Formula & Symmetry & Method & Calculated energy band gap [eV] \\
\hline
BaGaF5 & C2/c & HSE06 & 8.2 \\